First-principles data

## Rb2LiRhBr6 (Fm-3m, cubic)
derived from HSE06 under pressure (with r2SCAN+rVV10's cells and pressures) results
absolute value of the hydrostatic deformation potential of the HSE06 band gap: 0.48 eV